With PET-OMat-S (machine-learned potential), we obtain for RePd12 in Im-3 a polycrystalline longitudinal sound velocity of 4.349 km s⁻¹, a S-wave velocity of the polycrystalline material of 2.007 km s⁻¹ and an elastic-constant Debye temperature T_D of 268.2 K. With HLE17, we obtain for Cl2 H5 N1 in Imm2, no. 44 (+3.6% shear strain between [010] and [001]) a CBM effective mass of 0.55 m_e.